{"compound": "InSn intermetallic", "space_group": "P4/mmm, #123", "method": "PBE", "remark": "doubtful: the cell and its end members may not have kept one structure", "enthalpy of mixing ΔH_mix with respect to pure I4/mmm indium and I4/mmm tin [meV/atom]": 2.945}